Simulation summary

Formula	Space group	Theory	Ru–neighbour distance averaged over the 6 closest atoms [Å]
La2YRu3Si6	C2/m	r2SCAN	2.436